[PBE0-D3(BJ)//ωB97X-D3(BJ)] gaseous OsMe2, name: dimethylosmium (remark: not checked against measurements): vertical ionization energy = 7.39 eV, IE_ad = 7.38 eV, vertical electron affinity (VEA) = 0.67 eV, adiabatic electron affinity (EA_a) = 0.97 eV, first VDE of the corresponding monoanion = 1.91 eV
[B2GP-PLYP-D3(BJ)//ωB97X-D3(BJ)] gaseous NbH5, name: niobium pentahydride (remark: not checked against measurements): vertical ionization energy = 11.17 eV, adiabatic ionisation potential (AIP) for forming the rearranged cation = 7.75 eV, vertical electron affinity (VEA) = 1.37 eV, adiabatic electron affinity (EA_a) = 1.63 eV, first VDE of the corresponding monoanion = 1.83 eV